Calculated properties

orthorhombic Co₂Sc₃Si₃ (Cmcm, no. 63) by DFT-r2SCAN => Si a-axis RMS displacement at 298 K 0.065 Å, RMS atomic displacement (Si, b axis, 298 K) 0.075 Å, √⟨u_c²⟩ of Si at 298 K 0.070 Å
LuBi2O4Cl (P4/mmm) by DFT-r2SCAN => √⟨u_c²⟩ of Lu at 298 K 0.087 Å, rms thermal displacement of Lu atoms normal to the c axis at 298 K 0.071 Å, √⟨u_c²⟩ of Bi at 298 K 0.076 Å, rms thermal displacement of Bi atoms normal to the c axis at 298 K 0.073 Å, √⟨u_c²⟩ of O at 298 K 0.094 Å, rms thermal displacement of O atoms normal to the c axis at 298 K 0.079 Å
melilite-type BeCa₂Si₂O₇ by DFT-r2SCAN => √⟨u_c²⟩ of O at 298 K 0.077 Å, rms thermal displacement of O atoms normal to the c axis at 298 K 0.089 Å
triclinic MgGe₂O₅ (P1̄, no. 2) by DFT-r2SCAN => O a-axis RMS displacement at 298 K 0.068 Å, RMS atomic displacement (O, b axis, 298 K) 0.071 Å, √⟨u_c²⟩ of O at 298 K 0.072 Å
RbAu3Se2 (P-3m1) by r²SCAN+rVV10 => √⟨u_c²⟩ of Rb at 298 K 0.224 Å, rms thermal displacement of Rb atoms normal to the c axis at 298 K 0.181 Å, √⟨u_c²⟩ of Au at 298 K 0.165 Å, rms thermal displacement of Au atoms normal to the c axis at 298 K 0.171 Å, √⟨u_c²⟩ of Se at 298 K 0.147 Å, rms thermal displacement of Se atoms normal to the c axis at 298 K 0.166 Å
Cr3Se3S (Cm) by DFT-r2SCAN => S a-axis RMS displacement at 298 K 0.082 Å, RMS atomic displacement (S, b axis, 298 K) 0.084 Å, √⟨u_c²⟩ of S at 298 K 0.082 Å
rhombohedral Cr₉Sr₆O₂S₂₂ (R3̄, no. 148) by DFT-r2SCAN => √⟨u_c²⟩ of S at 298 K 0.119 Å, rms thermal displacement of S atoms normal to the c axis at 298 K 0.109 Å
triclinic Ge₄SeS₃ (P1̄, no. 2) by r²SCAN+rVV10 => Ge a-axis RMS displacement at 298 K 0.119 Å, RMS atomic displacement (Ge, b axis, 298 K) 0.119 Å, √⟨u_c²⟩ of Ge at 298 K 0.119 Å, Se a-axis RMS displacement at 298 K 0.108 Å, RMS atomic displacement (Se, b axis, 298 K) 0.109 Å, √⟨u_c²⟩ of Se at 298 K 0.115 Å